First-principles data

compound	space group	method	C$_{44}$ [GPa]	Poisson's ratio (Voigt–Reuss–Hill average)	polycrystalline longitudinal elastic wave velocity v$_l$ [km/s]	transverse elastic wave velocity in the polycrystal [km/s]	elastic Debye temperature θ$_D$ [K]
ordered Sc$_{0.5}$In$_{0.5}$N	R3m	PET-MAD-S 1.6+D3(BJ) (machine-learned potential)	37.77	0.346	6.219	3.019	410.1